r2SCAN run on HfCo6Zn5 (010) surface [Cmmm, no. 65], film thickness 18.2 Å (remark: doubtful: the cells may be in different spin or electronic states, so their differences needn't come from the stated change) finished: work function = 4.68 eV
r2SCAN run on La3Tl4Sn2 [C2/m, no. 12] finished: mean distance from Tl to its 6 nearest neighbours = 3.122 Å
PBEsol run on K2SiAs2 [Ibam, no. 72], neutral silicon vacancy (V_Si), 30-atom simulation cell, with respect to the elemental phases finished: defect formation energy = 2.81 eV
PBEsol+U run on L21 GdCu2In finished: density of states within about 0.2 eV of the Fermi level = 0.351 states/eV per atom, mean Fermi velocity = 6.704 10⁵ m/s, spin polarisation near the Fermi level = -15.80 %, largest spin moment on one atom = 6.906 μB